Computed values

With rev-vdW-DF2, we obtain for the band of the O-C stretch of CH3 bonded to O (mixed with the bend of OH bonded to Hf and Si; the lower in wavenumber of 2 such; one mode per cell) at the reacting site after the step O-Hf(OMe)3* + H2S → O-Hf(OMe)2(SH)* + MeOH (earlier: Hf(OMe)4 monomer binds at O-H and loses OMe as MeOH) on (101) surface of α-cristobalite SiO<sub>2</sub> with 4.9 Q³ silanols/nm² (slab model with a cell area of 1.6 nm²) (remark: not checked against measurements; the product may have lower forms) an infrared intensity (per cell, field normal to the surface) of 21 km/mol.